Simulation summary

r2SCAN + Boltzmann transport with electron-phonon scattering predicts that Heusler LuNi2Sn (remark: this method missed its lab check on Hall coefficients for a constant mean free path) has an ordinary Hall effect (OHE) coefficient at 295 K (weak field, negative for electrons) of 6.24 ×10⁻¹⁰ m³/C and a 295 K carrier Hall mobility (phonon scattering only) of 13 cm2/V·s.

LAK on r2SCAN geometries predicts that an O atom (bonded to 1 In, 1 Ga and 2 Zn; 3.52 Å from the defect) at an O vacancy holding one H (charge -1; as H on metal; the missing O was bonded to 2 In, 1 Ga and 1 Zn; nearest metals Zn at 1.6 Å, In at 2.0 Å, In at 2.7 Å, Ga at 3.3 Å and Zn at 3.4 Å) in amorphous InGaZnO4 of low density (5.53 g/cm³) (remark: such values missed their lab check; a learned potential made the glass; metals trap two of the electrons, and in HSE06 such forms are almost never as stable as charge +1; includes a lasting rearrangement of the glass; the sign means little, as η is near 1) has a C_Q(¹⁷O) of -2.18 MHz.

ωB97M-V//ωB97X-D3(BJ) gives the formation of the TiF2(NH2)⁺/F⁻ ion pair in electron collisions with free TiF3(NH2) molecules (remark: not checked against measurements) a thermodynamic energy threshold E_thr at 0 K of 10.52 eV.

r2SCAN+rVV10 predicts that an Al atom (in C5H13AlO; bonded to 2 C and O, and to F of the surface) of reacted AlMe2(OiPr) (turned into C5H13AlFO (with F from the slab, on Si)) on F-covered Si(100)-p(2×1) with all dimers doubly occupied (one F per dimer Si) (surface concentration Γ = 0.85 nm⁻²) (remark: other products may be lower) has a r(Al-C) of 1.95 Å, a r(Al-O) of 1.96 Å, an aluminum–fluorine bond distance to the surface of 1.74 Å and a height above the topmost non-hydrogen atom of the adsorbate-free surface of 0.6 Å.

transition-state theory on HSE06-D3(BJ)//r2SCAN+rVV10 predicts that the reaction [C6H4N3]* + Ru(tmm)(CO)3 → [C6H4N3]Ru(tmm)(CO)2* + CO (Ru(tmm)(CO)3 = tricarbonyl(trimethylenemethane)ruthenium) at a full inhibitor layer of benzotriazole (bound by benzotriazole + OH* → C6H4N3* + H2O; 2.1 per nm²), less one molecule per cell, on a-SiO2 with an OH site density of 4.1 sites/nm² (at a gas pressure of 10 Pa, in a 1.45 nm² simulation cell) (remark: not checked against measurements; a lower path may exist; an unconfirmed saddle; one patch of a glass that a learned potential made; the reference layer relaxed to a lower form; the slab has a lower form; with estimated vibrations) has a log k (base 10, k in s⁻¹) for the surface reaction from the adsorbed state at 250 °C of -7.8.

GGA-PBEsol predicts that pseudomorphic palladium on rhenium (0001) (remark: the same calculation in r2SCAN+rVV10 missed its lab check on wetting) has an energy change per atom on transferring metal from its unstrained bulk to monolayer 1 (negative when it wets) of -0.62 eV, a formation energy per atom of monolayer 2 relative to the unstrained bulk metal of -0.13 eV, a formation energy per atom of monolayer 3 relative to the unstrained bulk metal of 0.11 eV, a formation energy of the first monolayer per unit area, from the bulk metal and the bare substrate of -1.52 J/m², an average energy per atom to desorb the whole first monolayer as free atoms of 5.07 eV and a subsurface burial energy of the first monolayer, per atom (negative if burial is favored) of 1.07 eV.

harmonic transition-state theory on optB88-vdW//rev-vdW-DF2 gives the reaction Hacac* → acac* + H* on Al/Co-terminated CoAl(110) (Hacac: acetylacetone (enol), acac: acetylacetonate) (remark: the same calculation in rev-vdW-DF2 missed its lab check on barriers) a base-10 logarithm of the forward reaction rate constant in s⁻¹ at 200 °C of 11.9, a base-10 logarithm of the forward reaction rate constant in s⁻¹ at 300 °C of 12.1, a base-10 logarithm of the forward reaction rate constant in s⁻¹ at 400 °C of 12.3, a log10 of the reverse rate constant in s⁻¹ at 300 °C, per site at unit coverages of 2.0 and a log10 γ at 300 °C, γ = reaction probability per gas-surface collision of 0.0.

optB88-vdW on rev-vdW-DF2 geometries predicts that an ordered monolayer of the phosphonic acid C4H11O3P (R-PO(OH)2 → RPO3H* + ½ H2, R = butyl) on bare Co(0001) (4.76 molecules per nm², 1 per cell) (remark: not checked against measurements) has an average reaction energy per adsorbate (uncoated surface and gas as reference, negative = favourable) of -2.24 eV.